[r2SCAN+rVV10] LiTl2TiCl6 in R-3, (10-10) surface, 8.0 Å film: magnetic moment per atom = 0.10 Bohr magnetons per atom
[HSE06] Hf2Se, (0001)-cut slab, approx. thickness 12 Å, Ti instead of the outermost Hf: magnetic moment per atom = 0.94 Bohr magnetons per atom
[PBEsol+SOC] Co2Pt(100) in Pnma, d_slab = 5.1 Å: magnetic moment per atom = 1.37 Bohr magnetons per atom
[r2SCAN] Ni8N(111) in Fm-3m, d_slab = 8.2 Å: magnetic moment per atom = 0.52 Bohr magnetons per atom
[PBEsol] VSn2, (0001)-cut slab, approx. thickness 7 Å, Al instead of the outermost Sn (remark: doubtful): magnetic moment per atom = 0.47 Bohr magnetons per atom
[r2SCAN] Y2Mn2ReNiSi4 in I-4: magnetic moment per atom = 0.65 Bohr magnetons per atom
[MGGAC] SrCo2PAs in I4mm: magnetic moment per atom = 0.23 Bohr magnetons per atom
[PBEsol] RuTlTeO6(11-20) in P312, d_slab = 7.9 Å: magnetic moment per atom = 0.04 Bohr magnetons per atom
[LDA] TaCrAlC(11-20) in P-6m2, d_slab = 7.4 Å: magnetic moment per atom = 0.36 Bohr magnetons per atom
[HSE06] ScMn3S4 in Pm-3m (remark: not the ground state): magnetic moment per atom = 1.75 Bohr magnetons per atom
[HISS] CoPtNi3(110) in I4mm, d_slab = 3.6 Å: magnetic moment per atom = 1.01 Bohr magnetons per atom
[r2SCAN] Pt2Pd2Sn, (100)-cut slab, film thickness ca. 9 Å, Miller indices {100} in the underlying tetragonal lattice, Co substitution at the outermost Pd positions: magnetic moment per atom = 0.31 Bohr magnetons per atom